First-principles data

Mo3Pt in P6_3/mmc, No. 194 / r²SCAN / crystal density 12.90 g/cm³ / ΔE vs. competing phases 125 meV atom⁻¹ / E_coh per atom 5.69 eV/atom / N(EF) 0.96 per eV per atom
Rb2SrBr2Cl2 in I212121, no spin / r²SCAN+rVV10 / crystal density 3.70 g/cm³ / E_coh per atom 3.66 eV/atom
Gd2O2Se in P-3m1, No. 164 / r²SCAN / crystal density 7.83 g/cm³ / ΔE vs. competing phases -105 meV atom⁻¹ / E_coh per atom 6.59 eV/atom
Rb2TiN2 in Ibam, No. 72 / r²SCAN+rVV10 / crystal density 4.05 g/cm³ / ΔE vs. competing phases 37 meV atom⁻¹ / E_coh per atom 4.08 eV/atom